According to HISS, interstitial H near the interface of HfO2 on In-terminated InP(001) (0.1 Å into the amorphous HfO2 from interface 2, the lower cation-terminated (001) face of InP against HfO2, bonded to 1 O at charge +1, bonded to 1 O at charge -1) (remark: one site in one model; shallow levels aren't counted; includes a wider rearrangement of the stack; the H stays a proton, with its electrons on the stack's own atoms) has a stable charge state q at EF = EV (InP) of 1 e and a thermodynamically stable charge state at EF = E_CBM in InP of -1 e.